Computed values

Formula, Symmetry, Case, Theory, Remark, Result
Li2Pt(IO3)6, No. 143, "V_Pt defect, in equilibrium with the phases into which the crystal would decompose", r2SCAN with HSE06 band edges, -, formation energy with Fermi level at valence band top (charge -4) 10.63 eV
3C-SiC, No. 216, nearest-neighbor B_Si–O_C pair, hybrid DFT (HSE06), shallow levels aren't counted, only stable charge 1 e
(11-20) Ni4Al3Ge surface, No. 146, "top layer half a layer of Al, then NiAl", DFT (r2SCAN), -, work function 4.54 eV
Al2CS, No. 115, Er_Al defect, hybrid DFT (HSE06), 4f levels left out, transition level above valence band (+1/0) 0.49 eV; transition level below conduction band (+1/0) 0.70 eV